Calculated properties

bare RuAl(110) surface, surface Ru atom (bonded to 6 Al and 4 Ru, and to C and Al of the adsorbate; 0.2 Å above the adsorbate-free surface's top heavy atom) beside intact adsorbed AlMe2(OiPr), adsorbed at an areal density of 1.00/nm²
functional: r2SCAN ΔSCF on r2SCAN+rVV10 geometries
remark: its lab check passed, but had no case like this; at best metastable, as a reacted form is lower
Ru 3d5/2 relative binding energy (substrate line set to zero): 0.19 eV
Ru 3d5/2 BE shift from the substrate line (initial-state part only): 0.19 eV
Ru 3d5/2 core-level shift from the substrate line (final-state part only): 0.00 eV